HSE06 on r2SCAN geometries gives an O atom (bonded to 3 In and 1 Ga; 3.12 Å from the defect) at an O vacancy (charge 0; the missing O was bonded to 1 In, 1 Ga and 1 Zn; nearest metals In at 1.6 Å, Ga at 1.7 Å, Zn at 1.8 Å, In at 3.7 Å and Zn at 4.0 Å) in InGaZnO₄ (amorphous, low density, 4.75 g/cm³) (remark: such values missed their lab check; a learned potential made the glass) a ¹⁷O C_Q of -3.09 MHz.